[DFT-LDA] palladium ditelluride (Pa-3, no. 205), tellurium-site chlorine (ClTe), on 1 of 16 sublattice sites (remark: doubtful: it includes the strain energy of another functional's geometry): substitution energy E_sub = 0.08 eV
[r²SCAN] MnRu4Ge3 (I4/mmm, no. 139), germanium-site antimony (SbGe) (14-fold site), on 1 of 12 sublattice sites (remark: doubtful: it includes the strain energy of another functional's geometry): substitution energy E_sub = 0.98 eV
[DFT-LDA] Ag4In (I4/m, no. 87): mean density of states in a window of roughly ±0.4 eV centred on E_F = 0.282 states/eV per atom
[PET-OMat-S+D3(BJ) (machine-learned potential)] AuN2Te (P-1, no. 2): mean atomic volume = 26.6 Å³ per atom
[HISS] wolframite-type scandium tantalate, tantalum-site nickel (NiTa), on 1 of 4 sublattice sites: theoretical largest gap near E_F = 2.304 eV, theoretical E_gap (HOMO-LUMO) = 0.700 eV, total spin magnetic moment of the cell = 1 Bohr magnetons, largest local magnetic moment (spin contribution) = 0.458 Bohr magnetons
[r²SCAN] ordered BaIn0.5Ga3.5 (P-4m2, no. 115), neutral antisite barium on the gallium sublattice (BaGa) (site 2 of 5), 30-atom supercell, elemental reference states: ΔE_f = 1.62 eV
[MS1] MgSc2SnO6 (R3, no. 146), magnesium-site silver (AgMg), on 1 of 4 sublattice sites (remark: doubtful: it includes the strain energy of another functional's geometry): substitution energy E_sub = 6.67 eV
[GGA-PBEsol] IrAuSn4 (P4/mmm, no. 123) (remark: without LO-TO splitting): highest Γ-point phonon frequency = 174 cm^-1
[r2SCAN+D3(BJ)] Mo2S2SeTe (C2/m, no. 12) (remark: doubtful): electron effective mass = 0.81 m0
[GGA-PBEsol] Ni5Ge (Cmmm, no. 65): B_0 = 222 GPa
[r2SCAN+D3(BJ)] ZnC (P6_3/mmc, no. 194), zinc-site gallium (GaZn), dopant: Ga, 25%: mean density of states in a window of roughly ±0.4 eV centred on E_F = 0.149 states/eV per atom
[HSE06+D3] NaCN4H3O (Pmma, no. 51), two-dimensional structure, 2L: CBM depth below vacuum = 1.37 eV
[DFT-LDA] Ca2AgZn5 (P2_1/m, no. 11), neutral zinc-site vacancy (VZn) (8-fold site), 32-atom supercell, elemental reference states (remark: doubtful: it includes the strain energy of another functional's geometry): ΔE_f = 1.21 eV
[HSE] HfTi5Nb2N8 (I4/mmm), Mo substituting for Ti (site 1 of 2), 1 in 10: mean density of states in a window of roughly ±0.4 eV centred on E_F = 0.324 states/eV per atom
[r2SCAN+rVV10] Zr4NiC3 (P63/mmc): mean density of states in a window of roughly ±0.4 eV centred on E_F = 0.301 states/eV per atom
[GGA-PBEsol] Ba6SnGeO2 (Fm-3m, no. 225): mean atomic volume = 31.1 Å³ per atom
[HSE] Rb2TiBr4Cl2 (I4/mmm, no. 139): mixing enthalpy with respect to Fm-3m Rb2TiBr6 and Fm-3m Rb2TiCl6 = 1.337 meV/atom
[r²SCAN] In7P5Sb2 (Cm, no. 8), indium-site iron (FeIn) (site 6 of 7), on 1 of 21 sublattice sites (remark: doubtful: the moment doesn't fit the electron count, so bands are partly filled on this k-mesh): total spin magnetic moment of the cell = 4.111 Bohr magnetons, largest local magnetic moment (spin contribution) = 3.368 Bohr magnetons
[rev-vdW-DF2] PdAgZn2(110) surface (Fm-3m, no. 225), t_film = 6.5 Å: electron work function = 4.82 eV
[PET-OMat-S (machine-learned potential)] MnFe3Co (Cmmm, no. 65): B_0 = 165 GPa
[PET-OMat-S (machine-learned potential)] Ti2VAu (P4_2/mmc, no. 131), neutral titanium-site vacancy (v_Ti), 32-atom supercell, elemental reference states: ΔE_f = 2.32 eV
[DFT-LDA] Ag7Cu (P-1), neutral Cu-on-Ag antisite (site 1 of 4), 24-atom cell, Cu-rich (remark: doubtful: it includes the strain energy of another functional's geometry): ΔE_f = 0.56 eV
[HSE] SrSnO3 (Imma), Si substituting for Sn, 8.33% Si: theoretical largest gap near E_F = 3.415 eV, theoretical E_gap (HOMO-LUMO) = 3.415 eV; vs lab value: undoped SrSnO3 (orthorhombic, Pnma): optical gap 3.88 eV (powder, UV-Vis reflectance)
[r²SCAN] Ti4CrGa3 (I4/mmm, no. 139): mean density of states in a window of roughly ±0.2 eV centred on E_F = 0.690 states/eV per atom
[HSE] In4Ga2PAs5 (C2, no. 5), neutral antisite phosphorus on the indium sublattice (PIn) (next to 3 As and 1 P), 36-atom supercell, elemental reference states (remark: doubtful: it includes the strain energy of another functional's geometry): ΔE_f = 2.70 eV
[HSE] titanium disulfide (I4_1/amd, no. 141), titanium-site palladium (PdTi), on 1 of 8 sublattice sites (remark: doubtful: it includes the strain energy of another functional's geometry): substitution energy E_sub = 4.04 eV
[r²SCAN] Cu3Au-type MnPd3(111) surface, t_film = 8.9 Å: largest local magnetic moment (spin contribution) = 4.246 Bohr magnetons
[MACE-MPA-0 (machine-learned potential)] Sc6As2PSb3 (C2/m, no. 12): B_0 = 74 GPa
[HSE] Mn4Al3Zn (I4/mmm, no. 139) (remark: doubtful): mean atomic volume = 15.6 Å³ per atom
[GGA-PBEsol] Fe2Co3Pt (P-3m1), neutral Co vacancy (11-fold site), 36-atom cell, from the pure elements: ΔE_f = 0.97 eV
[r²SCAN] K2S2O5 (P2_1/m, no. 11), oxygen-site hydrogen (HO) (site 1 of 3), on 1 of 20 sublattice sites: total spin magnetic moment of the cell = 1 Bohr magnetons, largest local magnetic moment (spin contribution) = 0.169 Bohr magnetons
[r²SCAN] TaTi3C4 (Pm-3m), Ge substituting for C (next to 2 Ta and 4 Ti), 1 in 16: cell parameter a = 4.423 Å, ⟨d⟩ from the doped site to its 6 NNs = 2.368 Å, ΔV_atom/V_atom = 3.949 %